When Ba2ZrPbO6 (space group P4/mmm) is calculated with SevenNet-0 (machine-learned potential), the volume is 15.9 Å³ per atom. We ran PBEsol on ordered BaTi0.5Zr0.5O3 (space group P4/mmm) and found that its density is 6.168 g/cm³, its mean distance to the nearest neighbour is 2.175 Å, its lattice constant a is 4.106 Å, its lattice constant c is 8.141 Å and its mean distance from the Ti site to its 6 nearest neighbours is 2.015 Å.